DFT results

LDA on r²SCAN+rVV10 geometries gives a wurtzite-phase Al0.67Sc0.33N (0001) layer between two grounded Ti-terminated TiN (111) contacts (8 cation planes thick, ordered alloy with zigzag chains of the rarer cation, rock-salt TiN strained to fit the film, abrupt single-domain model, with Ru in place of the metal of the electrode's first plane at its top interface, polarized away from the top interface) (remark: the same calculation in HSE06 missed its lab check; the electrode is strained by up to 5.6%; an electrode reconstructed) an electron Schottky barrier height with polarization pointing away from the interface of 1.37 eV, a conduction-band offset from the electrode Fermi level (P toward the interface) of 1.30 eV, a hole injection barrier at the electrode from which the polarization points away of 1.42 eV and a hole barrier height for polarization directed toward the interface of 1.48 eV. HSE06 band edges on the r²SCAN+rVV10 line-up gives a ferroelectric o-phase (Pca21) Hf0.5Zr0.5O2 (001) layer between two grounded W (110) contacts (8 cation planes thick, ordered alloy, bcc W strained to fit the film, single domain, polarization counted from cubic fluorite, with Ga in place of all the outermost cations and 1/2 O removed for each outermost cation at its top interface, polarized toward the top interface) (remark: this method missed its lab check; an interface reacted) an electron Schottky barrier height with polarization pointing away from the interface of 1.97 eV, a conduction-band offset from the electrode Fermi level (P toward the interface) of 2.29 eV, a hole injection barrier at the electrode from which the polarization points away of 3.79 eV and a hole barrier height for polarization directed toward the interface of 3.46 eV. HSE06 band edges on the r²SCAN+rVV10 line-up gives a tetragonal PbZr0.5Ti0.5O3(001) thin film (space group P4mm) with rhodium (001) top and bottom electrodes shorted together (16 cation planes thick, ending in (Zr,Ti)O2 below and PbO above, ordered alloy, fcc Rh strained to fit the film, single domain, polarized toward the top interface) (remark: this method missed its lab check; the electrode is strained by up to 6.0%) an electron Schottky barrier height with polarization pointing away from the interface of 1.79 eV, a conduction-band offset from the electrode Fermi level (P toward the interface) of 1.53 eV, a hole injection barrier at the electrode from which the polarization points away of 1.74 eV and a hole barrier height for polarization directed toward the interface of 2.01 eV. TASK on r²SCAN+rVV10 geometries gives a shorted capacitor of polar (Pca21) Hf0.5Zr0.5O2 (111) between Pt(111) electrodes (6 cation planes thick, ordered alloy, fcc Pt strained to fit the film, abrupt single-domain model, polarization counted from cubic fluorite, with 1/2 H added for each outermost cation at its top interface, polarized away from the top interface) (remark: the same calculation in HSE06 missed its lab check) an electron Schottky barrier height with polarization pointing away from the interface of 2.50 eV, a conduction-band offset from the electrode Fermi level (P toward the interface) of 2.77 eV, a hole injection barrier at the electrode from which the polarization points away of 2.81 eV and a hole barrier height for polarization directed toward the interface of 2.54 eV. PBEsol with a finer k-mesh on r²SCAN+rVV10 geometries predicts that a shorted capacitor of polar (Pca21) Hf0.5Zr0.5O2 (001) between Ta-ended TaN(111) electrodes (8 cation planes thick, ordered alloy, rock-salt TaN strained to fit the film, abrupt single-domain model, polarization counted from cubic fluorite, with 1/2 O removed and 1/2 F added for each outermost cation at its top interface, polarized toward the top interface) (remark: the same calculation in HSE06 missed its lab check; an electrode reconstructed) has an electron Schottky barrier height with polarization pointing away from the interface of 0.68 eV, a conduction-band offset from the electrode Fermi level (P toward the interface) of 1.32 eV, a hole injection barrier at the electrode from which the polarization points away of 3.37 eV and a hole barrier height for polarization directed toward the interface of 2.73 eV. HSE06 band edges on the r²SCAN+rVV10 line-up gives a TiC(001)/P4mm-PbZr0.5Ti0.5O3(001)/TiC(001) capacitor under short-circuit boundary conditions (17 cation planes thick, ending in (Zr,Ti)O2, ordered alloy, rock-salt TiC strained to fit the film, abrupt single-domain model) (remark: this method missed its lab check; the electrode is strained by up to 7.7%; carriers spilled into the film in r2SCAN+rVV10, so barriers and fields reflect a pinned band edge, not the interface) an electron Schottky barrier height with polarization pointing away from the interface of 1.34 eV, a conduction-band offset from the electrode Fermi level (P toward the interface) of 0.07 eV, a hole injection barrier at the electrode from which the polarization points away of 2.21 eV and a hole barrier height for polarization directed toward the interface of 3.48 eV. PBEsol on r²SCAN+rVV10 geometries predicts that a ferroelectric o-phase (Pca21) ZrO2 (111) layer between two grounded Ru (0001) contacts (6 cation planes thick, hcp Ru strained to fit the film, abrupt single-domain model, polarization counted from cubic fluorite, with 1/2 O removed and 1/2 N added for each outermost cation at its top interface, polarized toward the top interface) (remark: the same calculation in HSE06 missed its lab check) has an electron Schottky barrier height with polarization pointing away from the interface of 1.34 eV, a conduction-band offset from the electrode Fermi level (P toward the interface) of 1.23 eV, a hole injection barrier at the electrode from which the polarization points away of 2.47 eV and a hole barrier height for polarization directed toward the interface of 2.58 eV. HSE06 band edges on the r²SCAN+rVV10 line-up predicts that a ferroelectric o-phase (Pca21) HfO2 (001) layer between two grounded Mo (110) contacts (8 cation planes thick, bcc Mo strained to fit the film, abrupt single-domain model, polarization counted from cubic fluorite, with 1/2 O removed and 1/2 N added for each outermost cation at its top interface, polarized away from the top interface) (remark: this method missed its lab check) has an electron Schottky barrier height with polarization pointing away from the interface of 2.52 eV, a conduction-band offset from the electrode Fermi level (P toward the interface) of 2.79 eV, a hole injection barrier at the electrode from which the polarization points away of 3.63 eV and a hole barrier height for polarization directed toward the interface of 3.36 eV.